Computed values

DFT (r2SCAN) predicts that Al7As2Sb5 [R3m, rhombohedral] has an atomic volume of 27.6 Å³/atom.